Simulation summary

HSE06+D3 predicts that C₄H₄O₂ [P2₁] (P = 1 GPa) has a computed E_g^dir of 4.943 eV.
SCAN+rVV10 gives 1T-VSeS [P3m1] a computed bandgap energy of 0.0 eV.